First-principles data

PBEsol gives HfO2: polar orthorhombic HfO2 with 2 La and 2 H added, and 2 Hf and 1 O removed, in charge state −2, structure ce5ac7 an energy from the start of -0.96 eV. PBEsol gives Si: silicon with 2 P added and 3 Si removed, in charge state +1, structure fa2a34 an energy from the start of -0.81 eV.